DFT results

monoclinic As2 Cd1 Hg1 P2 Sr4 (No. 6)
functional: DFT (r2SCAN)
mean distance between the mercury site and the 3 closest atoms: 2.636 angstrom